First-principles data

gas-phase reaction Zn(dmamp)2 → Zn(dmamp) + dmamp, dmamp: 1-dimethylamino-2-methyl-2-propoxo by ωB97M-V//PBE0-D3(BJ) (remark: not checked against measurements) -> reaction enthalpy for bond cleavage at 298 K 420.8 kJ/mol, reaction free energy at 298 K and 1 bar 352 kJ/mol, reaction free energy at 500 K and 1 bar 302 kJ/mol, reaction free energy at 700 K and 1 bar 254 kJ/mol
gas-phase reaction GaMeF2 → GaMeF + F by PBE0-D3(BJ) (remark: not checked against measurements) -> reaction enthalpy for bond cleavage at 298 K 519.2 kJ/mol, entropy of reaction at 298 K and 1 bar 139 J/(mol K)
gas-phase reaction GaMe3(AsH3) → GaMe3 + AsH3 by CCSD(T)//PBE0-D3(BJ) -> reaction enthalpy for bond cleavage at 298 K 22.9 kJ/mol
gas-phase reaction AsH2(SiH3) → AsH2 + SiH3 by PBE0-D3(BJ) -> reaction enthalpy for bond cleavage at 298 K 268.7 kJ/mol, entropy of reaction at 298 K and 1 bar 149 J/(mol K)
the gas-phase reaction GaEtCl2 → GaCl2 + Et by ωB97M-V//PBE0-D3(BJ) (remark: not checked against measurements) -> reaction enthalpy for bond cleavage at 298 K 296.2 kJ/mol, reaction free energy at 298 K and 1 bar 242 kJ/mol, reaction free energy at 500 K and 1 bar 204 kJ/mol, reaction free energy at 700 K and 1 bar 167 kJ/mol
gas-phase reaction Co(CO)2(NO)(N2) → Co(CO)2(NO) + N2 by PBE0-D3(BJ) (remark: this method missed its lab check; the functionals disagree widely) -> reaction enthalpy for bond cleavage at 298 K 57.8 kJ/mol, entropy of reaction at 298 K and 1 bar 143 J/(mol K)
gas-phase reaction GeCp2 → GeCp + Cp by ωB97M-V//PBE0-D3(BJ) (remark: not checked against measurements) -> reaction enthalpy for bond cleavage at 298 K 271.7 kJ/mol, reaction free energy at 298 K and 1 bar 216 kJ/mol, reaction free energy at 500 K and 1 bar 177 kJ/mol, reaction free energy at 700 K and 1 bar 138 kJ/mol
gas-phase reaction La(OEt)3 → La(OEt)2 + OEt by ωB97M(2)//PBE0-D3(BJ) (remark: not checked against measurements) -> reaction enthalpy for bond cleavage at 298 K 440.4 kJ/mol
gas-phase reaction Ta(CF3)Cl4 → Ta(CF3)Cl3 + Cl by r2SCAN-D4//PBE0-D3(BJ) -> reaction enthalpy for bond cleavage at 298 K 376.1 kJ/mol
gas-phase reaction GeH3(OH) → GeH3 + OH by PBE0-D3(BJ) (remark: not checked against measurements) -> reaction enthalpy for bond cleavage at 298 K 401.8 kJ/mol, entropy of reaction at 298 K and 1 bar 141 J/(mol K)
gas-phase reaction GeH(NMe2)3 → Ge(NMe2)3 + H by PBE0-D3(BJ) -> reaction enthalpy for bond cleavage at 298 K 318.6 kJ/mol, entropy of reaction at 298 K and 1 bar 116 J/(mol K)
the gas-phase reaction SnCl3(NEt2) → SnCl3 + NEt2 by CCSD(T)//PBE0-D3(BJ) (remark: not checked against measurements) -> reaction enthalpy for bond cleavage at 298 K 259.6 kJ/mol
gas-phase reaction InMe2(OSiH3) → InMe2 + OSiH3 by CCSD(T)//PBE0-D3(BJ) (remark: not checked against measurements) -> reaction enthalpy for bond cleavage at 298 K 426.6 kJ/mol
gas-phase reaction AuI → Au + I by PBE0-D3(BJ) (remark: not checked against measurements) -> reaction enthalpy for bond cleavage at 298 K 225.6 kJ/mol, entropy of reaction at 298 K and 1 bar 91 J/(mol K)
gas-phase reaction ZnMe(SMe) → ZnMe + SMe by CCSD(T)//PBE0-D3(BJ) (remark: not checked against measurements) -> reaction enthalpy for bond cleavage at 298 K 337.0 kJ/mol
gas-phase reaction TaF4(OiPr) → TaF3(OiPr) + F by ωB97M(2)//PBE0-D3(BJ) -> reaction enthalpy for bond cleavage at 298 K 583.3 kJ/mol
gas-phase reaction Ta(NEt)Cl3 → Ta(NEt)Cl2 + Cl by CCSD(T)//PBE0-D3(BJ) -> reaction enthalpy for bond cleavage at 298 K 468.9 kJ/mol
gas-phase reaction Cu(OiPr) → Cu + OiPr by PBE0-D3(BJ) (remark: not checked against measurements) -> reaction enthalpy for bond cleavage at 298 K 237.3 kJ/mol, entropy of reaction at 298 K and 1 bar 127 J/(mol K)
the gas-phase reaction Si(OMe)3(dmae) → Si(OMe)3 + dmae, dmae: 2-dimethylaminoethoxo by PBE0-D3(BJ) (remark: not checked against measurements) -> reaction enthalpy for bond cleavage at 298 K 479.8 kJ/mol, entropy of reaction at 298 K and 1 bar 210 J/(mol K)
gas-phase reaction TiCl2(OiPr)2 → TiCl2(OiPr) + OiPr by ωB97M(2)//PBE0-D3(BJ) (remark: not checked against measurements) -> reaction enthalpy for bond cleavage at 298 K 412.2 kJ/mol
gas-phase reaction SiH3(OEt) → SiH2(OEt) + H by ωB97M(2)//PBE0-D3(BJ) -> reaction enthalpy for bond cleavage at 298 K 388.6 kJ/mol
the gas-phase reaction GaF3(CO) → GaF3 + CO by r2SCAN-D4//PBE0-D3(BJ) (remark: this method missed its lab check) -> reaction enthalpy for bond cleavage at 298 K 53.5 kJ/mol
gas-phase reaction InH2(NMe2) → InH(NMe2) + H by PBE0-D3(BJ) (remark: not checked against measurements) -> reaction enthalpy for bond cleavage at 298 K 290.3 kJ/mol, entropy of reaction at 298 K and 1 bar 124 J/(mol K)
gas-phase reaction IrCp(C2H4)2 → Ir(C2H4)2 + Cp by ωB97M-V//PBE0-D3(BJ) (remark: not checked against measurements) -> reaction enthalpy for bond cleavage at 298 K 352.7 kJ/mol, reaction free energy at 298 K and 1 bar 292 kJ/mol, reaction free energy at 500 K and 1 bar 251 kJ/mol, reaction free energy at 700 K and 1 bar 209 kJ/mol
gas-phase reaction InMe(OMe)2 → InMe(OMe) + OMe by ωB97M(2)//PBE0-D3(BJ) (remark: not checked against measurements) -> reaction enthalpy for bond cleavage at 298 K 306.0 kJ/mol
gas-phase reaction SeH(tBu) → SeH + tBu by PBE0-D3(BJ) -> reaction enthalpy for bond cleavage at 298 K 239.6 kJ/mol, entropy of reaction at 298 K and 1 bar 168 J/(mol K)
the gas-phase reaction ScCp2Br → ScCp2 + Br by ωB97M(2)//PBE0-D3(BJ) (remark: not checked against measurements) -> reaction enthalpy for bond cleavage at 298 K 435.9 kJ/mol
gas-phase reaction Y(vinyl)3 → Y(vinyl)2 + vinyl by ωB97M-V//PBE0-D3(BJ) (remark: not checked against measurements) -> reaction enthalpy for bond cleavage at 298 K 352.4 kJ/mol, reaction free energy at 298 K and 1 bar 300 kJ/mol, reaction free energy at 500 K and 1 bar 263 kJ/mol, reaction free energy at 700 K and 1 bar 227 kJ/mol
gas-phase reaction Rh(EtCp)(cod) → Rh(cod) + EtCp, cod: 1,5-cyclooctadiene by PBE0-D3(BJ) (remark: not checked against measurements) -> reaction enthalpy for bond cleavage at 298 K 377.4 kJ/mol, entropy of reaction at 298 K and 1 bar 220 J/(mol K)
gas-phase reaction In(guan) → In + guan, guan: N,N'-diisopropyl-2-dimethylamidoguanidinato by r2SCAN-D4//PBE0-D3(BJ) (remark: not checked against measurements; spin-orbit coupling is treated only roughly) -> reaction enthalpy for bond cleavage at 298 K 305.7 kJ/mol
gas-phase reaction Cu(thd) → Cu + thd, thd: 2,2,6,6-tetramethyl-3,5-heptanedionato by ωB97M-V//PBE0-D3(BJ) (remark: not checked against measurements) -> reaction enthalpy for bond cleavage at 298 K 339.3 kJ/mol, reaction free energy at 298 K and 1 bar 290 kJ/mol, reaction free energy at 500 K and 1 bar 256 kJ/mol, reaction free energy at 700 K and 1 bar 223 kJ/mol
gas-phase reaction Co(CO)2(NO)(PEt3) → Co(CO)(NO)(PEt3) + CO by PBE0-D3(BJ) (remark: this method missed its lab check; the functionals disagree widely) -> reaction enthalpy for bond cleavage at 298 K 157.2 kJ/mol, entropy of reaction at 298 K and 1 bar 169 J/(mol K)